monoclinic MgZnSSe (space group Cm, No. 8); r2SCAN; lattice constant a 14.78 Å; lattice constant b 4.007 Å; lattice constant c 9.551 Å
Fe2Al (space group I41/amd), (001) surface, 11.2 Å film; r2SCAN; net moment 1.65 μB per atom
rhombohedral Ge₂ZrTiO₆ (space group R3m, No. 160), gallium-on-germanium substitution (site 2 of 2), 1 in 6; HSE06 (remark: doubtful: two programs disagree under PBEsol); computed widest gap near the Fermi level 1.543 eV; computed gap between filled and empty levels 1.543 eV; net spin moment of the cell 1 μB; largest spin moment on one atom 0.439 μB
RbNaCdO₂, film with its surfaces parallel to the (001) planes, about 7 Å thick (on the ordered crystal's own axes), with Tl for the outermost Rb; r2SCAN; computed band gap 2.33 eV